First-principles data

V2CuNi (C2/m)
functional: N12
remark: doubtful: it includes the strain energy of another functional's geometry
formation energy referenced to the Pmma phases of VNi and VCu: 14.69 meV atom⁻¹